Q: What does ωB97X-D3(BJ) give for gaseous SnOBr2 (name: dibromooxotin)?
A: The zero-point vibrational energy (ZPVE) is 0.110 eV.

Q: What does ωB97X-D3(BJ) give for gaseous Co(CO)(NO)(PH3)⁻ (doublet, anion of: carbonyl(nitrosyl)(phosphine)cobalt)?
A: The zero-point vibrational energy (ZPVE) is 1.135 eV.

Q: What does ωB97X-D3(BJ) give for gaseous NsBu2 (name: di-sec-butylaminyl radical)?
A: The zero-point vibrational energy (ZPVE) is 6.817 eV.

Q: What does ωB97X-D3(BJ) give for gaseous Ru(allyl)I(CO)2⁻ (doublet, anion of: (allyl)dicarbonyliodoruthenium)?
A: The zero-point vibrational energy (ZPVE) is 2.399 eV.

Q: What does ωB97X-D3(BJ) give for gaseous Ir(PF3)⁻ (singlet, anion of: (trifluorophosphine)iridium) (remark: a ground state's spin is unsure)?
A: The zero-point vibrational energy (ZPVE) is 0.273 eV, the harmonic frequency of the softest vibrational mode is 215 cm-1 and the highest harmonic vibrational frequency is 858 cm-1.

Task: estimate the ωB97X-D3(BJ) result for gaseous SrCl⁺ (singlet, cation of: strontium monochloride).
Answer: zero-point vibrational energy (ZPVE) 0.024 eV and harmonic vibrational wavenumber 384 cm-1

Task: estimate the ωB97X-D3(BJ) result for gaseous Zn(MeCp)2 (name: bis(methylcyclopentadienyl)zinc).
Answer: zero-point vibrational energy (ZPVE) 6.065 eV

Q: What does ωB97X-D3(BJ) give for gaseous GeMe3(OCH2CF3)⁺ (doublet, cation of: trimethyl(2,2,2-trifluoroethoxy)germane)?
A: The zero-point vibrational energy (ZPVE) is 4.261 eV.